DFT results

P diffusion along the (10-13)[1-210] symmetric tilt grain boundary in hcp Ru
functional: DFT (PBEsol)
remark: the same calculation in r2SCAN missed its lab check
segregation energy relative to the most stable site in bulk Ru (negative = favourable): -1.08 eV